Calculated properties

w-BN (P63mc), +2% biaxial strain in the (10-10) plane, other dimensions held; PET-OMat-S (machine-learned potential); lowest q = 0 optical phonon frequency ν_opt (minus sign if imaginary): 452.8 cm-1